wurtzite-stannite ZnCu2GeS4(110) surface, ZnS termination above CuS, from the bulk band edges; DFT-HSE06; ionization energy: 5.50 eV